DFT results

At the GGA-PBEsol level, a two-dimensional structure of ordered Sb<sub>2</sub>S<sub>1.5</sub>Se<sub>1.5</sub> (strained -1% along both in-plane axes) (remark: doubtful) shows a CBM depth below vacuum of 4.43 eV.

At the r2SCAN+D4 level, a sheet of GaP shows a CBM depth below vacuum of 3.54 eV.

At the GGA-PBEsol level, a two-dimensional structure of Sc<sub>2</sub>Sb<sub>2</sub>S<sub>3</sub>Te<sub>2</sub>Se (remark: doubtful) shows a CBM depth below vacuum of 3.81 eV.

According to HSE06@PBE, a two-dimensional structure of ZrSSe (strained +1.5% along both in-plane axes) (remark: doubtful) has a CBM depth below vacuum of 4.55 eV.

According to GGA-PBE, a two-dimensional structure of InSbSTe<sub>2</sub> (using the BiSbSTe<sub>2</sub> cell parameters) (remark: doubtful) has a CBM depth below vacuum of 5.34 eV.

According to GGA-PBE, a two-dimensional structure of BiSbSe<sub>3</sub> (uniaxially strained by -1% along a shortest lattice vector) has a CBM depth below vacuum of 5.00 eV.

According to BLYP, a two-dimensional structure of Sb<sub>2</sub>Te<sub>3</sub> has a CBM depth below vacuum of 4.38 eV.

According to GGA-PBEsol, a two-dimensional structure of Ti<sub>2</sub>MoS<sub>4</sub>Se<sub>2</sub> (remark: doubtful) has a CBM depth below vacuum of 6.06 eV.